DFT results

| Formula | Case | Method | Remark | Mean effective coordination number of Sr | Mean bond length of Sr [Å] | Mean Bader charge of Sr [e] | Shortest distance from Sr to O vacancy [Å] | Mean change in the bond vectors far from the dopants [Å] |
|---|---|---|---|---|---|---|---|---|
| a free-standing (100) film of 6 cation layers cut from polar orthorhombic (Pca21) Hf0.5Zr0.5O2 | polar axis c, Hf and Zr in alternate planes, 1×2 cell, bare, doped with 1 Sr for Hf and 1 O vacancy per 51 Å² cell, dopants in the outermost cation layer at the face with the lower vacuum level before doping | r²SCAN+rVV10 | not checked against measurements | 4.9 | 2.517 | 1.65 | 2.29 | 0.02 |
| slab model of the monoclinic ZrO2 (-111) surface (P21/c, free-standing, 6 cation layers) | clean surfaces, 1 Sr substituting for Zr and 1 O vacancy per 44 Å² cell, dopants in the subsurface (second) cation layer | r²SCAN+rVV10 | not checked against measurements | 7.3 | 2.469 | 1.59 | 1.79 | 0.03 |